First-principles data

1. α-cristobalite SiO2(101) surface with 2.4 trimethylsiloxy and 2.4 OH groups per nm², band of the O-H stretch of OH bonded to Si (3 modes per cell), simulation cell of 1.6 nm²: PBEsol (remark: one of several forms of this termination) mean length of the stretching bonds 0.974 Å
2. amorphous In-Ga mixed oxide with a molar In-to-Ga ratio of 3:1, In atom (neighbours O at 2.05, 2.06, 2.28, 2.34 and 2.55 Å; H at 1.88 Å; nearest metal In at 3.19 Å; 1.8 Å from the defect) at an O vacancy holding two H (charge +2; as one H on metal and a hydroxyl; the missing O was bonded to 3 In; nearest metals In at 1.8 Å, In at 2.2 Å, In at 2.3 Å, In at 3.7 Å and In at 3.7 Å): LAK ΔSCF on r²SCAN geometries (remark: not checked against measurements; a learned potential made the glass; without the cell's charged background, about 0.2 eV higher per unit of positive charge) core-level In 3d binding-energy shift (relative to its element's mean in the defect-free film) 0.50 eV
3. cubic yttrium oxide, nearest-neighbor v_Y–F_O pair, ground-state configuration in each charge state: DD-r²SCAN (remark: not checked against measurements) relaxation volume (charge -2, Fermi level at the valence band top) 10.5 Å³, relaxation volume (charge -2, Fermi level at the conduction band bottom) 1.2 Å³, slope of the formation energy with tensile biaxial strain in the (001) plane (charge -2, Fermi level at the valence band top, minimum over orientations) -119 meV/%, slope of the formation energy with tensile biaxial strain in the (001) plane (charge -2, Fermi level at the valence band top, maximum over orientations) -87 meV/%, slope of the formation energy with tensile strain under uniaxial stress along [110] (charge -2, Fermi level at the valence band top, minimum over orientations) -86 meV/%, slope of the formation energy with tensile strain under uniaxial stress along [110] (charge -2, Fermi level at the valence band top, maximum over orientations) 11 meV/%
4. InGaZnO4 (amorphous, low density, 5.24 g/cm³), O atom (bonded to 2 Ga and 1 Zn; 2.67 Å from the defect) at an O vacancy holding one H (charge +1; as H on metal; the missing O was bonded to 2 Ga and 1 Zn; nearest metals Ga at 1.8 Å, Ga at 1.9 Å, Zn at 2.6 Å, Zn at 3.0 Å and Zn at 3.2 Å): HSE06 on r²SCAN geometries (remark: such values missed their lab check; a learned potential made the glass; the sign means little, as η is near 1) quadrupole coupling C_Q of ¹⁷O 5.28 MHz
5. a-HfO2 slab with 6.7 surface OH per nm², reaction O-H* + Ru(EtCp)(dmpd) → O-Ru(EtCp)* + Hdmpd (Ru(EtCp)(dmpd) = (2,4-dimethylpentadienyl)(ethylcyclopentadienyl)ruthenium), surface cell area 1.19 nm², p = 10 Pa: transition-state theory on optB88-vdW//r²SCAN+rVV10 (remark: r2SCAN+rVV10 missed its lab check on sticking probabilities; one patch of a glass that a learned potential made) Arrhenius activation energy of the reaction from the adsorbed state (250 °C) 1.19 eV, log10 of the rate constant of the reaction from the adsorbed state in s⁻¹ (250 °C) 0.5, log10 of the reverse rate constant in s⁻¹ (250 °C) 7.3, log10 of the reaction probability per collision (250 °C) -4.3
6. Si2N2O in Cmc21, Al on Si's site, charge -1: r2SCAN (remark: such values missed their lab check) initial-state O 1s binding-energy shift from the perfect crystal (one atom 1.7 Å from the defect's centre) -1.75 eV, initial-state N 1s binding-energy shift from the perfect crystal (mean over 3 atoms 1.8 Å from the defect's centre) -1.57 eV, initial-state N 1s binding-energy shift from the perfect crystal (mean over 2 atoms 3.2 Å from the defect's centre) -0.69 eV, initial-state O 1s binding-energy shift from the perfect crystal (one atom 3.4 Å from the defect's centre) -0.67 eV, initial-state N 1s binding-energy shift from the perfect crystal (one atom 3.5 Å from the defect's centre) -0.67 eV
7. adsorbate-free Rh (111) facet, surface Rh atom (bonded to 9 Rh, and to Cl of the adsorbate; level with the adsorbate-free surface's top heavy atom; one of 4 alike) beside reacted SiMe2Cl2 (split into C2H6ClSi (on Rh) and Cl (on Rh)), adsorbed at an areal density of 1.01/nm²: r²SCAN on r²SCAN+rVV10 geometries (remark: other products may be lower) Bader charge of Rh (ground state) 0.06 e, Bader charge of Rh (with the core hole, counting its charge) -0.06 e, range of the initial-state Rh 3d5/2 shifts over the like atoms (highest less lowest) 0.14 eV
8. gas-phase ligand exchange between SiHCl3 and SiH2Cl2 to form SiCl4 and SiH3Cl: r²SCAN-D4//ωB97X-D3(BJ) (remark: not checked against measurements) activation enthalpy at 298 K (from separated reactants, singlet path) 175.3 kJ/mol
9. amorphous In-Ga-Zn-O (In:Ga:Zn = 1:3:2), O atom (bonded to 2 In and 2 Ga; 3.69 Å from the defect) at interstitial H (charge +1; as a hydroxyl; nearest metals Ga at 2.5 Å, Zn at 2.7 Å, In at 2.8 Å, Ga at 3.4 Å and Ga at 3.4 Å): r2SCAN (remark: not checked against measurements; a learned potential made the glass; without the cell's charged background, about 0.2 eV higher per unit of positive charge; with the core hole its sign may differ) initial-state O 1s binding-energy shift (relative to its element's mean in the defect-free film) 0.34 eV, initial-state O 1s binding-energy shift (relative to the same atom without the defect) -0.06 eV
10. a regular Si-O bond near the interface of amorphous SiO2 on amorphous InGaZnO4 (model 2), 2.1 Å into the amorphous SiO2 from interface 1, total charge 0, reaction: Si-O + H2 → Si-H + H-O: HSE06 (remark: one path at one site in one model; may include a change elsewhere in the stack; the reactants have a lower arrangement; not checked against measurements) energy of the initial state relative to the neutral site alone and H2 in the gas 0.23 eV
11. an isolated pair of neutral Ge and Cd atoms, lowest electronic state found, classical scattering by the repulsive part of the potential, by centre-of-mass energy: scalar-relativistic Hartree-Fock (remark: not checked against measurements) momentum-transfer cross section (at 100 eV) 4.53 Å², momentum-transfer cross section (at 300 eV) 2.92 Å², momentum-transfer cross section (at 1000 eV) 1.59 Å², momentum-transfer cross section (at 3000 eV) 0.836 Å²
12. AlN in P63mc, wurtzite structure, under a constant hydrostatic pressure of 8 GPa, in tension along [0001], other stresses relaxed, stress and strain counted from the hydrostatic state: r2SCAN lowest phonon frequency (over a small supercell's wavevectors without the translations, negative if imaginary, at 17.5% tensile strain) 4.59 THz